Simulation summary

L12 PtAu<sub>3</sub>, -1% axial strain in the [111] direction / revPBE (remark: doubtful: the k-mesh, or the interpolation on it, may be too coarse) / density of states N(E) averaged over approximately E<sub>F</sub> ± 0.2 eV: 0.456 states/eV per atom / mean Fermi velocity ⟨v<sub>F</sub>⟩: 6.694 10⁵ m/s
HfZrW<sub>2</sub>Cr<sub>2</sub> (Imm2), +0.8% axial strain in the [010] direction / DFT-PBE / density of states N(E) averaged over approximately E<sub>F</sub> ± 0.2 eV: 0.528 states/eV per atom
A15 Mo<sub>3</sub>Al (Pm-3n) / revTPSS / density of states N(E) averaged over approximately E<sub>F</sub> ± 0.2 eV: 0.440 states/eV per atom
Hf2Zr2C3N (R3m), +1.5% uniaxial strain along [0001], other dimensions held / DFT (LDA) / density of states N(E) averaged over approximately E<sub>F</sub> ± 0.2 eV: 0.164 states/eV per atom
ZrC (P63mc) / DFT-PBEsol (remark: doubtful) / density of states N(E) averaged over approximately E<sub>F</sub> ± 0.2 eV: 0.055 states/eV per atom
MnFeNi2 (I-4m2), +3.6% biaxial strain in the (001) plane / DFT-PBEsol (remark: not the ground state) / density of states N(E) averaged over approximately E<sub>F</sub> ± 0.2 eV: 0.946 states/eV per atom / mean Fermi velocity ⟨v<sub>F</sub>⟩: 2.182 10⁵ m/s / DOS spin polarization near E<sub>F</sub>: -19.01 % / largest atomic spin magnetic moment: 3.125 Bohr magnetons / strain energy per atom: 15.51 meV/atom / mean in-plane stress (negative in compression): 5.437 GPa
NiZnSn<sub>8</sub> (C222) / RPBE / density of states N(E) averaged over approximately E<sub>F</sub> ± 0.2 eV: 0.496 states/eV per atom
L12 PdCu<sub>3</sub> / LDA (VWN) / density of states N(E) averaged over approximately E<sub>F</sub> ± 0.2 eV: 0.378 states/eV per atom / mean Fermi velocity ⟨v<sub>F</sub>⟩: 6.232 10⁵ m/s
titanium arsenide (Fm-3m) / WC / density of states N(E) averaged over approximately E<sub>F</sub> ± 0.2 eV: 0.803 states/eV per atom / mean Fermi velocity ⟨v<sub>F</sub>⟩: 4.255 10⁵ m/s
TaW (Cmmm) / DFT (LDA) / density of states N(E) averaged over approximately E<sub>F</sub> ± 0.2 eV: 0.650 states/eV per atom / mean Fermi velocity ⟨v<sub>F</sub>⟩: 7.210 10⁵ m/s
TiMo (Pm-3m) / DFT (r2SCAN) / density of states N(E) averaged over approximately E<sub>F</sub> ± 0.2 eV: 1.728 states/eV per atom / mean Fermi velocity ⟨v<sub>F</sub>⟩: 4.232 10⁵ m/s
titanium trialuminide (I4/mmm), in the CuAl<sub>3</sub> lattice / DFT-PBEsol / density of states N(E) averaged over approximately E<sub>F</sub> ± 0.2 eV: 0.652 states/eV per atom / mean Fermi velocity ⟨v<sub>F</sub>⟩: 3.347 10⁵ m/s / direction-averaged ω<sub>p</sub>: 3.942 eV / intraband plasma frequency ω<sub>p</sub> (E ∥ ab): 3.816 eV / free-carrier plasma energy in the c direction: 4.182 eV / ρ × λ (directional average): 12.77 10⁻¹⁶ Ω m²